Calculated properties

With r²SCAN, we obtain for baddeleyite-type NbNO (P21/c) an average high-frequency dielectric constant of 9.394 and a polarization-averaged long-wavelength refractive index of 3.065. Calculations on CuAg₂C₃N₃SeS₂ (Cm) with r²SCAN+D4 yield an average high-frequency dielectric constant of 3.744 and a polarization-averaged long-wavelength refractive index of 1.935.